Calculated properties

formula  case  method  remark  fraction of the surface shadowed by the molecules' van der Waals spheres  diameter of the largest pinhole in the layer [Å]  average height of each molecule's highest atom above the surface [Å]
clean (110) facet of W  inhibitor layer of (dimethylamino)dimethyl(octyl)silane (bound by SiMe2(nOct)(NMe2) → SiC11H26N* + CH3*), in-plane cell area 1.48 nm², areal density of 0.7 molecules/nm²  r2SCAN+rVV10  this form may be reached only by further steps  0.62  3.5  4.7
bare Mo(110)  inhibitor layer of CF3COOH (bound by CF3COOH → C2OF3* + O* + ½ H2), 1.54 nm² cell, 0.7 molecules per nm²  r2SCAN+rVV10  the first product reacted further  0.18  8.6  3.8
amorphous SiO2 with 4.1 OH per nm²  inhibitor layer of p-toluidine (bound by toluidine + OH* → C7H8N* + H2O), 1.45 nm² cell, 0.7 molecules per nm²  r2SCAN+rVV10  one patch of a glass that a learned potential made; the slab has a lower form; this layer may not form  0.26  8.4  2.1
amorphous Al2O3 with 7.2 F per nm²  full inhibitor layer of aniline (bound by aniline → aniline*), 1.11 nm² cell, 0.9 molecules per nm²  r2SCAN+rVV10  one more molecule would fit; one patch of a glass that a learned potential made; the slab has a lower form  0.36  7.4  1.7
amorphous Si3N4 with 4.3 NH2 and 4.3 NH per nm²  inhibitor layer of trichloro(propyl)silane (bound by Si(nPr)Cl3 + H* → SiC3H7Cl2* + HCl), 1.16 nm² cell, 0.9 molecules per nm²  r2SCAN+rVV10  one patch of a glass that a learned potential made; sensitive to the site; the slab has a lower form  0.37  6.7  3.8
clean (0001) facet of Ru  inhibitor layer of FC6H4NH2 (bound by FC6H4NH2 → C6H5NF* + ½ H2), in-plane cell area 1.57 nm², areal density of 0.6 molecules/nm²  r2SCAN+rVV10  -  0.26  7.9  2.8
bare TiN(100)  inhibitor layer of methanesulfonic acid (bound by MeSO3H → CH3SO3* + ½ H2), 1.78 nm² cell, 0.6 molecules per nm²  r2SCAN+rVV10  -  0.12  13.2  4.8
Si(100)-(2×1) with one Si–NH2 and one Si–H per dimer and all Si–NH2 sites along the same edge of the row  inhibitor layer of aniline (bound by aniline → C6H6N* + H*, opening a bond of the surface), in-plane cell area 1.18 nm², areal density of 0.8 molecules/nm²  r2SCAN+rVV10  this layer may not form  0.24  9.0  4.3
bare Pt(111)  inhibitor layer of 3-hexyne (bound by hexyne → C6H9* + ½ H2), 1.67 nm² cell, 0.6 molecules per nm²  r2SCAN+rVV10  -  0.21  9.1  4.6
OH-covered Cu2O(100) (5.6 bridging OH per nm²), a model for native Cu oxide  inhibitor layer of bis(dimethylamino)dimethylsilane (bound by SiMe2(NMe2)2 + H* → SiC4H12N* + C2H7N), in-plane cell area 1.43 nm², areal density of 0.7 molecules/nm²  r2SCAN+rVV10  -  0.30  8.7  3.9
a-HfO2 slab with 6.7 surface OH per nm²  inhibitor layer of benzenethiol (bound by PhSH + OH* → C6H5S* + H2O), in-plane cell area 1.19 nm², areal density of 0.8 molecules/nm²  r2SCAN+rVV10  one patch of a glass that a learned potential made  0.32  7.3  2.8
hydroxylated monoclinic ZrO2(-111), with 4.5 bridging OH per nm²  inhibitor layer of 3-hexyne (bound by hexyne + H* → C6H11*), 1.33 nm² cell, 0.8 molecules per nm²  r2SCAN+rVV10  sensitive to the site; this layer may not form  0.26  7.5  3.9
OH-terminated disordered RuO2 layer on Ru(0001) at 3.8 OH/nm², modelling native ruthenium oxide  inhibitor layer of bis(dimethylamino)dimethylsilane (bound by SiMe2(NMe2)2 + H* → SiC4H12N* + C2H7N), in-plane cell area 1.57 nm², areal density of 0.6 molecules/nm²  r2SCAN+rVV10  one patch of a glass that a learned potential made  0.27  7.9  3.3
clean (0001) facet of Co  inhibitor layer of butanethiol (bound by BuSH → C4H9S* + ½ H2), in-plane cell area 1.47 nm², areal density of 0.7 molecules/nm²  r2SCAN+rVV10  -  0.21  8.8  4.7
a-InGaZnO4 slab with 6.9 surface OH per nm²  inhibitor layer of butanethiol (bound by BuSH + OH* → C4H9S* + H2O), in-plane cell area 1.16 nm², areal density of 0.9 molecules/nm²  r2SCAN+rVV10  one patch of a glass that a learned potential made; the slab has a lower form  0.29  7.3  2.5